{"formula": "Al2PbS4", "sg": "P4/nbm", "xc": "AM05", "calculated Eg [eV]": 2.10}
{"formula": "PbKP(11-20) surface", "sg": "P63mc", "case": "thickness t = 8.3 Å", "xc": "PBEsol", "calculated Eg [eV]": 0.47}
{"formula": "Bi2ZnF8", "sg": "C2/m", "xc": "HSE06", "calculated Eg [eV]": 6.21}
{"formula": "B19 PtMo(110) surface", "case": "thickness t = 7.0 Å", "xc": "HSEsol", "calculated Eg [eV]": 0.00}